Computed values

crystal & symmetry & functional & result \\
\hline
AgMg2Y & Cmcm & r²SCAN & Vzz(Ag) 3.85 ×10²¹ V/m²; Ag-site field-gradient asymmetry parameter 0.18 \\
YPbNaBr6 & P-31c & r²SCAN+rVV10 shifted to the HSE06 gap & long-wavelength index of refraction 1.97; electronic dielectric constant 3.88; refractive index at 589 nm 2.04; long-wavelength birefringence 0.015; birefringence Δn at 589 nm 0.015; Abbe no. 19 \\
Fe3TaB2 & P6/mmm & r²SCAN & Re(ε) at 633 nm -0.09; imaginary relative permittivity (2nk) at 633 nm 19 \\
TaNiSe3 & Ama2 & r²SCAN+rVV10 & calculated electronic band gap Eg with SOC included 0.00 eV \\
Cu2SrSb2O4Se2 & I4/mmm & r²SCAN+rVV10 & Vzz(Sr) -11.8 ×10²¹ V/m²; Sr-site field-gradient asymmetry parameter 0.00; Sr quadrupolar coupling constant CQ (absolute value) 87.2 MHz; highest NQR transition frequency for Sr 14.5 MHz; Vzz(Cu) 3.05 ×10²¹ V/m²; Cu-site field-gradient asymmetry parameter 0.00 \\
CuLuS2 & Pnma & r²SCAN & energy separation ΔE to the next valence band 0.00 eV \\
La4As3Te & Pmmm & r²SCAN+rVV10 & C44 27.3 GPa; C55 72.0 GPa; C66 27.2 GPa \\
GeI3Br4 & Amm2 & r²SCAN+rVV10 & wavelength of the reflectance dip 550 nm; reflectance at the local minimum of the reflection spectrum 16 % \\
GaCuHf2 & Amm2 & r²SCAN & ⟨V_Bader⟩(Hf) 16.3 Å^3; ⟨V_Bader⟩(Cu) 18.2 Å^3; ⟨V_Bader⟩(Ga) 20.0 Å^3 \\
Al2Si2O9H4 & Cc & r²SCAN+rVV10 & C46 2.3 GPa \\
Sn3In8Ba3 & Immm & r²SCAN & Sn 5s orbital occupancy per atom 1.6; occupied Sn 5s band center relative to the Fermi level -6.76 eV; Sn 5p orbital occupancy per atom 2.6; occupied Sn 5p band center relative to the Fermi level -2.63 eV \\
Y6SbP2Se3 & C2/m & r²SCAN & bandwidth of hyperbolic dispersion 0.00 eV; ⟨ε2^inter⟩ (800–2500 nm) 15 \\